DFT results

1. YPdCu2 (space group Fm-3m): PBEsol (remark: doubtful: the cell and its end members may not have kept one structure) formation energy referenced to the Pm-3m phases of PdCu and YCu -141.4 meV atom⁻¹
2. SrRu2GeAs (space group I4mm), +3% biaxial strain in the (001) plane: HISS atomic volume 19.5 Å³ per atom
3. Bi4P2S3 (space group P-3m1), on the lattice of Bi4As2S3: r2SCAN+D3(BJ) (remark: without LO-TO splitting) top zone-centre optical mode 268 1/cm
4. ScAgSSe (space group Cm), -2% biaxial strain in the (010) plane: r²SCAN atomic volume 20.3 Å³ per atom